Calculated properties

the aqueous cleavage of the Si-H bond of Si(BH3⁻)(SiH3)(OH)-H (a cluster model of silicon with boron) by F⁻, 3 further explicit waters, etchant at 1 mol/L, an alternative to the lowest path found, associative path / PBE0-D3(BJ)/SMD//B3LYP-D4 (remark: this method missed its lab check; continuum solvation is poor at so high a charge) / maximum Gibbs energy rise from the reactants or any minimum to a later transition state at 25 °C 110.8 kJ/mol
the (102)[010] symmetric tilt grain boundary in rutile SnO2 / HSE06 hybrid DFT (remark: not checked against measurements) / interfacial energy of the grain boundary 1.505 J/m^2
zinc-blende SiGe [F-43m], interstitial Si, an ordered alloy, charge +1, spin 1/2, about C1 symmetry, nucleus: Si with 4 Ge at 2.38 to 2.40 Å, 3.47 Å from the atom with the most spin / HSE06 hybrid DFT (remark: this charge is never the stable one; sensitive to the k-mesh; the isotropic part lacks core polarization) / weakest principal silicon-29 hyperfine coupling -17.5 MHz / intermediate-magnitude principal value of the ²⁹Si hyperfine tensor -18.9 MHz / ²⁹Si HF tensor principal value Aii (largest in magnitude) -20.6 MHz
alpha-quartz SiO2 [P3221], Ir on Si's site, charge -3, spin 1, about C1 symmetry, nucleus: Si with 3 O at 1.66 to 1.68 Å and 1 Ir at 2.23 Å, 2.23 Å from the atom with the most spin / HSE06 hybrid DFT (remark: the ground state is unsure; the isotropic part lacks core polarization) / weakest principal silicon-29 hyperfine coupling 21.8 MHz / intermediate-magnitude principal value of the ²⁹Si hyperfine tensor 24.3 MHz / ²⁹Si HF tensor principal value Aii (largest in magnitude) 26.0 MHz
amorphous InGaZnO4 generated with a cooling rate of 3 K/ps, O atom (of a hydroxyl; neighbours Ga at 1.95 Å (which has 5 O), In at 2.14 Å (6 O); H at 0.982 Å; 0.98 Å from the defect) at interstitial H (charge +1; as a hydroxyl; nearest metals Ga at 2.3 Å, Ga at 2.7 Å, In at 2.8 Å, Zn at 2.9 Å and In at 3.0 Å), broadened by 1 eV, energy scale aligned to the experimental peak of ZnO / r²SCAN with half a core hole (remark: not checked against measurements; a learned potential made the glass; includes a lasting rearrangement of the glass) / O K-edge XAS peak cross-section (1st of 3 peaks) 0.59 Mb / O K-edge absorption cross section at the 2nd of 3 peaks 1.36 Mb / peak absorption cross section σ_peak at the oxygen K edge (3rd peak out of 3) 1.42 Mb
InP (F-43m) with 6.25% of the In atoms replaced by Si (1.2×10²¹ cm⁻³), ordered neutral dopants, r2SCAN+rVV10 lattice parameters of the pristine host, spin-orbit coupling neglected / LAK on r²SCAN geometries (remark: the same calculation in HSE06 missed its lab check) / Moss–Burstein shift from rigid-band filling of the pure host to the same electron concentration 1.008 eV / electron effective mass from the plasma frequency (undoped host, rigid bands, same n) 0.326 m_0 / unscreened ħω_p (undoped host, rigid bands, same electron concentration) 2.28 eV
amorphous Si3N4 with 4.3 NH2 and 4.3 NH per 100 Å² of surface, bis(ethylcyclopentadienyl)ruthenium adsorbed on a full inhibitor layer of trichloro(propyl)silane (bound by Si(nPr)Cl3 + H* → SiC3H7Cl2* + HCl; 2.6 per nm²), 1.16 nm² surface unit cell, gas-phase pressure of 10 Pa / transition-state theory on optB88-vdW//r²SCAN+rVV10 (remark: not checked against measurements; one patch of a glass that a learned potential made; the slab has a lower form; with estimated vibrations) / log10(θ) at adsorption-desorption equilibrium for the intact molecule, 250 °C, reactions ignored -3.8
4H-silicon carbide [P63mc], S incorporated on the C sublattice (SC), ground-state structure at each charge state q / HSE06 hybrid DFT (remark: not checked against measurements) / trace of the relaxation volume tensor for q = +1, EF at the VBM 10.1 Å^3 / relaxation volume (charge state +1, electron reservoir at the CBM) 10.5 Å^3 / ∂E^f/∂ε_biax, (001) plane, tensile ε > 0, q = +1, EF = VBM -310 meV/% / lowest slope of formation energy vs. tensile strain among defect orientations, uniaxial stress along [100], charge +1, Fermi level at the valence band maximum -128 meV/% / max ∂E_form/∂ε for [100] uniaxial stress, tension positive, maximum taken over orientations, charge state q = +1, εF = VBM -112 meV/%
wurtzite GaN containing 8.33 at.% boron relative to total cations, Ga44B4N48 SQS (one configuration), (0001) film strained biaxially by -1%, homogeneous +P to -P or reverse switching through the layered hexagonal structure / DFT (PBEsol) (remark: the same calculation in r2SCAN+rVV10 missed its lab check; real films switch at far lower fields) / intrinsic coercive field for forward switching, from the steepest slope of the energy path 40.1 MV/cm / intrinsic coercive field for backward switching, from the steepest slope of the energy path 41.2 MV/cm
the aqueous cleavage of the Si-Br bond of Si(SiH3)3-Br (a cluster model of silicon after a halogen's etch) by water (helped by H3PO4), 3 further explicit waters, etchant at 1 mol/L, associative path / LC-ωPBE-D3(BJ)/SMD//B3LYP-D4 (remark: this method missed its lab check; rough, as its top isn't a saddle) / maximum Gibbs energy rise from the reactants or any minimum to a later transition state at 25 °C 38.2 kJ/mol / log₁₀(k_TST/s⁻¹) per bond (25 °C, [etchant] = 1 M) 6.1
Zn_Ti defect 1.3 Å beneath the Al-terminated (110) surface of Al3Ti, optimized geometry has Zn off its nominal site / rev-vdW-DF2 / signed vertical distance of Zn above the clean slab's top atoms -0.14 angstrom / distance of Zn from the ideal lattice position 1.11 angstrom / Zn–Al nearest-neighbour distance 2.69 angstrom / q_Bader(Zn) -0.55 e / max. host atom displacement 0.21 angstrom
H_i in a-Ga2O3, model 4 (180 atoms/cell), Fermi level at EC, reservoir ½H2 / r2SCAN meta-GGA (remark: a learned potential made the glass; not checked against measurements; includes a lasting rearrangement of the glass) / energy of formation at the most favourable site as a hydroxyl group with two neighbouring trapped electrons (charge -1) 0.02 eV
Br⁻ + SnCl dissociation channel of isolated SnClBr⁻ / ωB97M-V//ωB97X-D3(BJ) (remark: not checked against measurements) / reaction energy for dissociation at 0 K 1.71 eV
β-Mo2N(001) surface reaction MoNI3(ad) + H(ad) → MoNI2(ad) + HI(ad) (Mo/N termination) / r²SCAN+rVV10//rev-vdW-DF2 (remark: this method puts whole depositions too far uphill; the program warned about an electronic state) / energy of reaction with all species adsorbed separately 2.03 eV
B1-phase Al0.67Sc0.33N with Mg occupying 2.08% and Ti occupying 2.08% of cation sites, relaxed lattice parameters and positions (zero stress), one Al30Sc16TiMgN48 SQS, no configurational averaging / HSE06 on r²SCAN+rVV10 geometries (remark: the same calculation in r2SCAN+rVV10 missed its lab check) / energy difference from the wurtzite phase, E − E_wurtzite 93.3 meV per formula unit
V_S near the a-Al2O3/1L-MoS2 interface, 1.5 Å into the monolayer MoS2 from interface 1, total charge +1, reaction: H in the S vacancy → the vacancy + H on a nearby anion / r²SCAN+rVV10 + transition-state theory with a kT/h prefactor (remark: one path at one site in one model; not checked against measurements) / log10(kf/s⁻¹) with zero-point energy correction at 125 °C -9.4 / log10(kf/s⁻¹) with zero-point energy correction at 400 °C 0.0 / decadic logarithm of the ZPVE-corrected rate constant of the reverse reaction in s⁻¹ at 125 °C -16.1 / decadic logarithm of the ZPVE-corrected rate constant of the reverse reaction in s⁻¹ at 400 °C -4.0
gaseous TaCl4(NEt2), name: tetrachloro(diethylamido)tantalum / PBE0-D3(BJ)//ωB97X-D3(BJ) (remark: not checked against measurements) / vertical ionization potential 9.34 eV / vertical electron affinity 1.62 eV / EA_adiab 1.89 eV / negative-ion vertical detachment energy 2.31 eV
bcc Mo Σ3(110) twist GB with Si solute, substitutional at Mo site, 4.75 solute atoms/nm² / LAK + Landauer transport (remark: the same calculation in r2SCAN missed its lab check on pure metals' clean boundaries; may not be converged) / excess specific resistance relative to the clean boundary 0.326 fΩ m² / specific resistance (resistance × area) 1.12 fΩ m² / mean electron reflection probability 55.4 % / Landauer conductance divided by cross-sectional area 0.4956 ×10¹⁵ S/m²
third transition state in the aqueous oxidation of the Ge-Si bond of GeH(SiH3)2-SiH3 (a cluster model of SiGe) by HO2⁻, 3 further explicit waters, etchant at 1 mol/L, multistep oxidation; at this point: Ge-O forms and O-O breaks / B3LYP-D4/C-PCM / Ge(central)–Si(leaving) bond length 5.195 angstrom / imaginary-mode frequency νi (magnitude) 414 cm^-1 / Ge···O distance for the bond being formed 2.910 angstrom / angle between the forming bond and the leaving-group bond 17 °
surface-hydroxylated m-HfO2(-111) (2.3 OH_t and 2.3 OH_br per nm²), Zr atom (in Cl3Zr; bonded to 3 Cl, and to 3 O of the surface) of reacted ZrCl4 (split into Cl3Zr (on Hf and O) and Cl (on Hf)), areal coverage of 0.76 per square nanometer / r²SCAN ΔSCF on r²SCAN+rVV10 geometries (remark: not checked against measurements; other products may be lower; less sure for a transition metal in a compound) / shift in Zr 3d5/2 core ionisation energy relative to zirconium attached to 4 Cl in ZrCl4 gas -2.16 eV / Zr 3d5/2 initial-state shift vs. Zr bound to 4 Cl in ZrCl4(g) -0.94 eV / final-state contribution to the Zr 3d5/2 core-level shift relative to Zr bonded to 4 Cl in gas-phase ZrCl4 -1.22 eV
an isolated pair of neutral Xe and Bi atoms, lowest electronic state found / scalar-relativistic r²SCAN / E_HOMO at R = 0.9 Å -2.74 eV / E_HOMO at R = 1 Å -2.47 eV / E_HOMO at R = 1.1 Å -2.78 eV / E_HOMO at R = 1.2 Å -3.02 eV / E_HOMO at R = 1.3 Å -3.19 eV / E_HOMO at R = 1.4 Å -3.30 eV
step in which adsorbed CH3C(CH3)N and adsorbed O react to give adsorbed CH3C(CH2)N and adsorbed OH on Ni(111) / rev-vdW-DF2 / transition-state C–H bond length for the bond being broken 1.48 angstrom / H-O bond length in the transition state (forming bond) 1.17 angstrom / ν_imag of the transition state (magnitude, slab frozen) 1215 cm^-1 / q_ads(TS), net Bader charge -1.19 e / zero-point energy contribution to the forward activation barrier -0.15 eV
gas-phase DEA reaction HfClBr2 + e⁻ → HfBr2 + Cl⁻ / r²SCAN-D4//ωB97X-D3(BJ) (remark: not checked against measurements) / 0 K thermochemical limit for the reaction 1.83 eV
amorphous indium-gallium oxide (1:1 In:Ga), Ga atom (bonded to 4 O; 3.79 Å from the defect) at an O vacancy holding one H (charge +1; as H on metal; the missing O was bonded to 3 In and 1 Ga; nearest metals Ga at 1.8 Å, In at 2.3 Å, In at 2.4 Å, Ga at 3.2 Å and In at 3.3 Å) / r2SCAN meta-GGA (remark: not checked against measurements; a learned potential made the glass; without the cell's charged background, about 0.2 eV higher per unit of positive charge; with the core hole its sign may differ) / Ga 1s binding energy shift in the initial-state approximation, relative to the Ga mean in the pristine film 0.23 eV / initial-state Ga 1s core-level binding energy shift relative to the same atom in the defect-free structure 0.11 eV